DFT results

RbCdScSe3 (P21/m) was studied in HSE06, where its calculated direct band gap equals 2.67 eV, its calculated band gap including spin-orbit coupling equals 2.54 eV and its calculated min. direct gap (incl. SOC) equals 2.54 eV.